crystal	symmetry	system	theory	spectral weight on magnetic ions normalised to the total at the poorer edge of the DMFT energy gap, assigned 0 if there is no gap or a broad band sets it [%]
SrMn2O4	C2221	double counting: following, kelvin: 600	PBEsol+DMFT at 600 K	62
CaCu5-type YCo5	-	double counting: fixed, kelvin: 1200	PBEsol+DMFT at 1200 K with a fixed double counting	0.0
LaMnGe	P4/nmm	double counting: fixed, kelvin: 600	PBEsol+DMFT at 600 K with a fixed double counting	0.0
TiVF6	#149	double counting: following, kelvin: 600	PBEsol+DMFT at 600 K	1